DFT results

With GGA-PBE, we obtain for IrS2 in Pa-3 a volumetric mass density of 8.99 g/cc, a signed distance to the hull of all other phases (positive above) of 112 meV per atom, an energy of cohesion of 4.78 eV per atom and a density of states at the Fermi energy of 0.93 per eV per atom. In experiments on IrS2 (Pnma), the cohesive energy is 4.77 eV per atom. In experiments on IrS2 (orthorhombic, Pnma), the density is 8.43 g/cm³.

Calculations on CuFeI4 in I-4, No. 82 with r2SCAN+U yield a volumetric mass density of 4.63 g/cc and a signed distance to the hull of all other phases (positive above) of 24 meV per atom.

With r²SCAN, we obtain for cubic MgO2 a volumetric mass density of 3.31 g/cc, a signed distance to the hull of all other phases (positive above) of 121 meV per atom and an energy of cohesion of 4.33 eV per atom. In experiments on MgO2 (Pa-3), the density is 3.3 g/cm³ and the cohesive energy is 303.6 kcal/mol, or 4.388 eV per atom (single crystal, atomization enthalpy at 298.15 K).

With r2SCAN+rVV10, we obtain for Bi2TeSe2 in P3m1, No. 156 a volumetric mass density of 7.40 g/cc, a signed distance to the hull of all other phases (positive above) of 19 meV per atom and an energy of cohesion of 2.97 eV per atom. Measurements on Bi2TeSe2 (skippenite, R-3m) find a density of 7.94 g/cm³ (calculated from X-ray cell).